YNi4Sn (space group Cmmm, orthorhombic) | AM05 | mean atomic volume: 14.8 Å3/atom
Ca2Cu2AsBi (space group Amm2, orthorhombic) | PBEsol | mean atomic volume: 21.7 Å3/atom